Al1 S2 Se3 Y6 (space group C2/m, no. 12)
functional: r2SCAN
4d-projected electron count per Y site in the occupied bands: 2.1
3p-projected electron count per Al site in the occupied bands: 2.4
occupied Al 3p band center relative to the Fermi level: -1.33 eV
4p-projected electron count per Se site in the occupied bands: 4.6
occupied Se 4p band center relative to the Fermi level: -4.83 eV
3p-projected electron count per S site in the occupied bands: 4.6

Ag14 Au1 Sn1 (space group Amm2, no. 38)
functional: r2SCAN
4d-projected electron count per Ag site in the occupied bands: 9.9
occupied Ag 4d band center relative to the Fermi level: -4.82 eV
5d-projected electron count per Au site in the occupied bands: 9.8
occupied Au 5d band center relative to the Fermi level: -4.60 eV
5s-projected electron count per Sn site in the occupied bands: 1.6
occupied Sn 5s band center relative to the Fermi level: -7.66 eV

SrPdSnGe2 (space group I4mm)
functional: r2SCAN
4d-projected electron count per Pd site in the occupied bands: 9.3
occupied Pd 4d band center relative to the Fermi level: -3.69 eV
5s-projected electron count per Sn site in the occupied bands: 1.5
occupied Sn 5s band center relative to the Fermi level: -7.46 eV
5p-projected electron count per Sn site in the occupied bands: 2.8
occupied Sn 5p band center relative to the Fermi level: -3.13 eV

Cr1 Cu4 Sn1 (space group F-43m, no. 216)
functional: r2SCAN
5p-projected electron count per Sn site in the occupied bands: 3.4
occupied Sn 5p band center relative to the Fermi level: -3.79 eV

La3 Si2 Zn4 (space group C2/m, no. 12)
functional: r2SCAN
5d-projected electron count per La site in the occupied bands: 2.5
occupied La 5d band center relative to the Fermi level: -1.88 eV
4f-projected electron count per La site in the occupied bands: 0.1
occupied La 4f band center relative to the Fermi level: -1.51 eV
3d-projected electron count per Zn site in the occupied bands: 9.9
occupied Zn 3d band center relative to the Fermi level: -7.31 eV

Bi1 N1 Rh1 Sr2 (space group P4/mmm, no. 123)
functional: r²SCAN+rVV10
2p-projected electron count per N site in the occupied bands: 4.2
occupied N 2p band center relative to the Fermi level: -4.13 eV

C22H34Cu2I2O4S4 (space group C2/m, no. 12)
functional: r²SCAN+rVV10
3d-projected electron count per Cu site in the occupied bands: 9.8
occupied Cu 3d band center relative to the valence band maximum: -1.37 eV
1s-projected electron count per H site in the occupied bands: 0.7
occupied H 1s band center relative to the valence band maximum: -6.43 eV
2p-projected electron count per C site in the occupied bands: 2.8
occupied C 2p band center relative to the valence band maximum: -6.35 eV

Ru1 Y2 Zn1 (space group P4/mmm, no. 123)
functional: r2SCAN
4d-projected electron count per Y site in the occupied bands: 2.2
occupied Y 4d band center relative to the Fermi level: -1.85 eV
4d-projected electron count per Ru site in the occupied bands: 7.5
occupied Ru 4d band center relative to the Fermi level: -1.77 eV
3d-projected electron count per Zn site in the occupied bands: 9.9
occupied Zn 3d band center relative to the Fermi level: -7.22 eV

C7H8N2O8 (space group P-1, no. 2)
functional: r²SCAN+rVV10
2p-projected electron count per C site in the occupied bands: 2.1
occupied C 2p band center relative to the valence band maximum: -5.43 eV
1s-projected electron count per H site in the occupied bands: 0.4
occupied H 1s band center relative to the valence band maximum: -6.86 eV
2p-projected electron count per O site in the occupied bands: 4.7
occupied O 2p band center relative to the valence band maximum: -3.49 eV

La5 P12 Ru19 (space group P-62m, no. 189)
functional: r2SCAN
3p-projected electron count per P site in the occupied bands: 3.3
occupied P 3p band center relative to the Fermi level: -4.88 eV

Lu3 Ni5 O12 (space group Ia-3d, no. 230)
functional: r²SCAN+U
5d-projected electron count per Lu site in the occupied bands: 1.1
occupied Lu 5d band center relative to the valence band maximum: -3.68 eV
4f-projected electron count per Lu site in the occupied bands: 14
occupied Lu 4f band center relative to the valence band maximum: -2.50 eV
3d-projected electron count per Ni site in the occupied bands: 8.0
occupied Ni 3d band center relative to the valence band maximum: -4.09 eV

Au1 Mg2 Pd2 (space group Cmc21, no. 36)
functional: r2SCAN
4d-projected electron count per Pd site in the occupied bands: 9.6
occupied Pd 4d band center relative to the Fermi level: -2.83 eV
5d-projected electron count per Au site in the occupied bands: 9.8
occupied Au 5d band center relative to the Fermi level: -4.98 eV

Al4 Ga1 Pt3 Y2 (space group P-4m2, no. 115)
functional: r2SCAN
4p-projected electron count per Ga site in the occupied bands: 2.4
occupied Ga 4p band center relative to the Fermi level: -3.64 eV
3p-projected electron count per Al site in the occupied bands: 2.2
occupied Al 3p band center relative to the Fermi level: -3.47 eV

Mg1 Ni5 Sc6 (space group Cmmm, no. 65)
functional: r2SCAN
3d-projected electron count per Sc site in the occupied bands: 2.0
occupied Sc 3d band center relative to the Fermi level: -1.99 eV
3d-projected electron count per Ni site in the occupied bands: 8.9
occupied Ni 3d band center relative to the Fermi level: -2.06 eV

Dy1 Rb3 Tb2 Te6 (space group C2/m, no. 12)
functional: r²SCAN+rVV10
5p-projected electron count per Te site in the occupied bands: 4.8
occupied Te 5p band center relative to the valence band maximum: -1.69 eV

F6 K1 Si1 Tl1 (space group P312, no. 149)
functional: r2SCAN
3p-projected electron count per K site in the occupied bands: 6.0
occupied K 3p band center relative to the valence band maximum: -10.06 eV
6s-projected electron count per Tl site in the occupied bands: 1.9
occupied Tl 6s band center relative to the valence band maximum: -1.28 eV
6p-projected electron count per Tl site in the occupied bands: 0.3
occupied Tl 6p band center relative to the valence band maximum: -2.89 eV

As2 Sr1 Zn1 (space group I4/mmm, no. 139)
functional: r2SCAN
3d-projected electron count per Zn site in the occupied bands: 10
occupied Zn 3d band center relative to the Fermi level: -7.84 eV
4s-projected electron count per As site in the occupied bands: 1.8
occupied As 4s band center relative to the Fermi level: -10.70 eV
4p-projected electron count per As site in the occupied bands: 4.3
occupied As 4p band center relative to the Fermi level: -2.68 eV

Cr2 N6 Sr5 (space group C2/c, no. 15)
functional: r2SCAN
3d-projected electron count per Cr site in the occupied bands: 4.4
occupied Cr 3d band center relative to the valence band maximum: -3.55 eV
2p-projected electron count per N site in the occupied bands: 4.5
occupied N 2p band center relative to the valence band maximum: -3.61 eV

Mn1 Rh6 Zn5 (space group Cmmm, no. 65)
functional: r2SCAN
3d-projected electron count per Mn site in the occupied bands: 5.5
occupied Mn 3d band center relative to the Fermi level: -2.69 eV
4d-projected electron count per Rh site in the occupied bands: 8.7
occupied Rh 4d band center relative to the Fermi level: -2.09 eV
3d-projected electron count per Zn site in the occupied bands: 10
occupied Zn 3d band center relative to the Fermi level: -6.73 eV

K2 Ni1 Se4 V1 (space group Fddd, no. 70)
functional: r²SCAN+rVV10
3p-projected electron count per K site in the occupied bands: 6.0
occupied K 3p band center relative to the valence band maximum: -14.21 eV
3d-projected electron count per Ni site in the occupied bands: 8.7
occupied Ni 3d band center relative to the valence band maximum: -2.00 eV
3d-projected electron count per V site in the occupied bands: 3.9
occupied V 3d band center relative to the valence band maximum: -2.55 eV

CaZrSi6O15·2H2O (space group C2/m, no. 12)
functional: r2SCAN
2p-projected electron count per O site in the occupied bands: 5.2
occupied O 2p band center relative to the valence band maximum: -2.83 eV

In1 Mg1 Sc1 Y1 (space group F-43m, no. 216)
functional: r2SCAN
5p-projected electron count per In site in the occupied bands: 2.9
occupied In 5p band center relative to the Fermi level: -2.11 eV

C1 Co2 Sc2 Si2 (space group C2/m, no. 12)
functional: r2SCAN
2p-projected electron count per C site in the occupied bands: 3.3
occupied C 2p band center relative to the Fermi level: -4.59 eV

Bi2 Cu1 O6 Ta1 (space group P21/c, no. 14)
functional: r2SCAN
6s-projected electron count per Bi site in the occupied bands: 1.7
occupied Bi 6s band center relative to the valence band maximum: -9.55 eV
6p-projected electron count per Bi site in the occupied bands: 1.3
occupied Bi 6p band center relative to the valence band maximum: -5.36 eV
3d-projected electron count per Cu site in the occupied bands: 9.7
occupied Cu 3d band center relative to the valence band maximum: -1.14 eV